Computed values

With r2SCAN, we obtain for the (100) surface of LaIr2Si2 in I4/mmm (4.1 Å film) (remark: doubtful: it includes the strain energy of another functional's geometry) a surface energy of 1.92 J m-2.
Calculations on a L10 FePt(101) slab in P4/mmm (6.5 Å thick) with MEAM (force field) yield a surface energy of 2.33 J m-2.
With LDA, we obtain for the (11-20) surface of Ca2N in R-3m (8.9 Å film) (remark: doubtful: it includes the strain energy of another functional's geometry) a surface energy of 0.96 J m-2.
With PBE, we obtain for the (100) surface of Sc5AlN6 in C2/m (19.9 Å film) (remark: doubtful: it includes the strain energy of another functional's geometry) a surface energy of 1.03 J m-2.
Calculations on a HfNbAl₆(010) slab in C2/m (7.8 Å thick) with PBE yield a surface energy of 1.87 J m-2.
Calculations on an omega-Ti(11-20) slab (4.5 Å thick) with MEAM (force field) yield a surface energy of 2.03 J m-2. As measured, Ti (P63/mmc) has a mean surface energy of 1.7 J/m².
Calculations on the (100) surface of orthorhombic PtSi in Pnma (8.4 Å film) with PBEsol yield a surface energy of 1.76 J m-2.
Calculations on a W₂MoSi₆(001) slab in C222 (13.2 Å thick) with PBEsol yield a surface energy of 2.27 J m-2.
With PET-OMat-S (machine-learned potential), we obtain for a CaSb₂(010) slab in P2₁/m (10.7 Å thick) a surface energy of 0.51 J m-2.
With SevenNet-l3i5 (machine-learned potential), we obtain for the (0001) surface of LuInO3 in R-3 (9.8 Å film) a surface energy of 1.42 J m-2.
With PW91, we obtain for a CuPt-ordered InGaP₂(11-20) slab in R3m (4.1 Å thick) (remark: doubtful: it includes the strain energy of another functional's geometry) a surface energy of 0.52 J m-2.
With r2SCAN, we obtain for a ZrTiSi₄(001) slab in C2/m (7.2 Å thick) a surface energy of 1.60 J m-2.